DFT results

double perovskite CrFeLa2O6 (P2_1/c) / HSE06 / sizes of the largest moments within atomic spheres (Fe) 4.02 μB / sizes of the largest moments within atomic spheres (Cr) 2.36 μB
monoclinic TlBrF2 (C2/m) / r2SCAN+rVV10 / energy above hull 58 meV/atom / cohesive energy 2.91 eV/atom / density 6.38 g/cm³ / formation energy with spin-orbit coupling -1.484 eV/atom
trigonal PrPbRbBr6 (P-31c) / r2SCAN+rVV10 / volume 39.9 Å³ per atom
NaGd2RuO6 (P21/c) / r2SCAN / electron density of states mass 7.6 m_e / effective density of conduction states at 300 K 5.3e+20 per cm³ / distance to the next conduction band of its spin 0.00 eV / hole mass 5.1 m_e / hole density of states mass 7.9 m_e / effective density of valence states at 300 K 5.5e+20 per cm³
monoclinic YAgRbBr5 (C2/c) / r2SCAN+rVV10 / formation energy -1.66 eV per atom
triclinic C10H10O3 (P-1) / r2SCAN + spin-orbit coupling / valence spin splitting 0.00 meV / valence spin splitting coefficient α 0.00 eV Å / conduction spin splitting 0.00 meV / conduction spin splitting coefficient α 0.00 eV Å
NaSr2NpTe4 (P2/m) / r2SCAN+rVV10 / nearest neighbours (Np–Te) 3.15 Å / nearest neighbours (Na–Te) 3.20 Å / nearest neighbours (Sr–Te) 3.28 Å
monoclinic MoSmO4Cl (C2/m) / r2SCAN / distance to the next valence band 0.21 eV
monoclinic Ag3GeP7 (P2_1/m) / r2SCAN / electron density of states mass 0.66 m_e / effective density of conduction states at 300 K 1.3e+19 per cm³ / distance to the next conduction band 0.34 eV / hole mass 0.61 m_e / hole density of states mass 1.0 m_e / effective density of valence states at 300 K 2.7e+19 per cm³
triclinic C13H9FO3 (P-1) / r2SCAN+rVV10 / calculated band gap 3.24 eV
rhombohedral Zn3RaFr2F12 (R-3m) / r2SCAN / states at the Fermi level per eV per atom of its element (Ra 6d) 0.008 / states at the Fermi level per eV per atom of its element (Zn 3d) 0.40 / states at the Fermi level per eV per atom of its element (F 2p) 0.23
La4O (Pm-3m) / r2SCAN+rVV10 / interband ε2 (0.5 eV) 79 / interband ε2 (0.75 eV) 53 / interband ε2 (1 eV) 50 / interband ε2 (1.25 eV) 42 / interband ε2 (1.5 eV) 28 / interband ε2 (2 eV) 15